Calculated properties

crystal	system	functional	remark	result
Ba,Ta-codoped polar orthorhombic HfO2 (Pca2₁) with 3.12% Ba and 6.25% Ta on the cation sites	stress-free, one quasi-random Hf29Ta2BaO64 cell	HSE06 hybrid DFT	not checked against measurements	tr(ε∞)/3 4.46
gallium monoarsenide	vacancy–Sn defect pair (V_As–Sn_Ga), charge +1, spin 1/2, about Cs symmetry, nucleus: Ga with 4 As at 2.45 to 2.46 Å, 7.85 Å from the atom with the most spin	r2SCAN on HSE06 geometries	this charge is never the stable one; the isotropic part lacks core polarization; in a test radical the isotropic part was over 25% off the all-electron value	A_iso(⁶⁹Ga) 98.2 MHz; ⁶⁹Ga anisotropic hyperfine parameter b (A∥ = a + 2b) 6.30 MHz
CH3OH* dissociation to CH3O* + H* on I/Mo(321) with 6.3 I atoms/nm²	1.11 nm² cell	harmonic transition-state theory on r2SCAN+rVV10//rev-vdW-DF2	the same calculation in rev-vdW-DF2 missed its lab check on clean surfaces' barriers; the layer rearranges into a higher form than its reference, and a lower one may exist; any barrier to entering the layer is left out	log10(sr) at 300 °C, with sr the reactive sticking coefficient without blocking by the layer -0.2
low-cristobalite SiO2(101) carrying 4.9 single (Q³) SiOH groups per 100 Å²	reaction O-SiHMe2* + NH3 → O-SiMe2(NH2)* + H2 (co-reactant's ligand exchange; following O-H* + SiH2Me2 → O-SiHMe2* + H2; the grafted Si is bonded to one O of the surface), 1.63 nm² cell	transition-state theory on HSE06-D3(BJ)//r2SCAN+rVV10 with a CCSD(T) cluster correction	r2SCAN+rVV10 missed its lab check on barriers	log10 surface reaction rate constant (s⁻¹, from the adsorbed state, 300 °C) -2.8; log10 surface reaction rate constant (s⁻¹, from the adsorbed state, 400 °C) -0.9